Simulation summary

crystal	symmetry	case	functional	remark	result	observed
monoclinic Ni2PI	Cm	-	PBE	-	density 6.245 g/cm³; mean distance to the nearest neighbour 2.317 Å; lattice constant a 6.524 Å; lattice constant b 3.715 Å; lattice constant c 6.117 Å; β of the conventional cell 99.07 °	-
GaAlAs2	Cm	-1% biaxial strain in the (001) plane	GFN1-xTB (tight binding)	-	energy relative to the unstrained cell 1.466 meV/atom; mean in-plane stress, positive in tension -1.047 GPa	-
CuAu-ordered GaAlN2	P-4m2	-	HSE06@PBE	-	computed smallest direct gap 4.180 eV	-
hexagonal CdYPd	P-62m	-	LDA	-	computed band gap 0.0 eV	-
R-phase BiFeO3	-	uniaxial ε_[0001] = +1.6%, ε_⊥ = 0	PBE	not the ground state	magnetic moment 0.8 μB/atom	BiFeO3 (perovskite): saturation moment per atom = 0.01 μB (in a saturating field, 5 K, weak ferromagnetism of canted antiferromagnet, epitaxial film, SQUID magnetometry)
Nb2SeTe3	-	sheet	PBEsol	-	density of states within about 0.2 eV of the Fermi level 0.909 states/eV per atom	-
rhombohedral Ge3C	R3m	external pressure of 12 GPa	PBE	-	density of states at the Fermi level 0.170 states/eV per atom; mean Fermi velocity 6.232 10⁵ m/s	-
rhombohedral Ti3Hf2C2N3	R3m	-	PBE	-	density of states within about 0.2 eV of the Fermi level 0.277 states/eV per atom	-
Nb3W2Mo	P3m1	+1.6% uniaxial strain along [11-20]	PBE	-	density of states within about 0.2 eV of the Fermi level 0.661 states/eV per atom; energy relative to the unstrained cell 2.496 meV/atom; uniaxial stress, positive in tension 2.911 GPa	-
trigonal Hg3S2Se	P3m1	-	SevenNet-l3i5 (machine-learned potential)	-	formation energy -0.2 eV/atom	-
B2 CsBr	-	-	PBEsol	-	static dielectric constant 8	static permittivity = 6.74 (CsCl structure, 350 K)
rhombohedral MgZn5O6	R3	(10-10)-plane biaxial strain: -1.5%	PBEsol+D3(BJ)	-	computed band gap 1.2 eV	-
Sr2HfTiO6	Amm2	+1.2% uniaxial strain along [100]	MACE-MPA-0 (machine-learned potential)	-	energy relative to the unstrained cell 1.422 meV/atom; uniaxial stress, positive in tension 2.807 GPa	-
bct Si	I4/mmm	-	GFN1-xTB (tight binding)	-	shear modulus (Hill average) 34.80 GPa; Young's modulus (Hill average) 90.84 GPa; elastic constant C11 120.8 GPa; elastic constant C12 52.87 GPa; elastic constant C13 49.51 GPa; elastic constant C33 157.1 GPa	Si (Fd-3m): shear modulus = 66.5 GPa, Young's modulus = 165 GPa (single crystal, whisker)
Ni3AgCu2Sn2	Pmm2	+2.4% biaxial strain in the (001) plane	PET-OMat-S (machine-learned potential)	-	energy relative to the unstrained cell 6.713 meV/atom; mean in-plane stress, positive in tension 3.054 GPa	-
tetragonal InGa2P3	I-4m2	-	r²SCAN	-	lattice constant a 3.952 Å; lattice constant c 16.90 Å; density 4.369 g/cm³; mean distance to the nearest neighbour 2.402 Å; shortest distance from P to its first shell of neighbours 2.376 Å; longest distance from P to its first shell of neighbours 2.524 Å	-